formula; system; method; mean distance to the nearest neighbour [Å]; shortest distance between two atoms [Å]
C14 NbFe₂; (101̄0) slab, film 8.1 angstroms in thickness; PBEsol; 2.441; 2.258